## TaHf6ScGe16(130) surface (C2)
RPBE results
DFT-RPBE adsorption energy Ead of molecularly adsorbed H2: -0.31 eV

## Sn4Cd4AgRh4Li3(110) surface (P-43m)
RPBE results
DFT-RPBE adsorption energy Ead of molecularly adsorbed H2: -0.09 eV

## Pd6AsS(001) surface (Pmc21)
RPBE results
DFT-RPBE adsorption energy Ead of molecularly adsorbed H2: -0.19 eV

## W4Ta3C3(001) surface (I4/mmm)
RPBE results
DFT-RPBE adsorption energy Ead of molecularly adsorbed H2: -0.10 eV

## AlCr4B4(001) surface (Immm)
RPBE results
DFT-RPBE adsorption energy Ead of molecularly adsorbed H2: -0.44 eV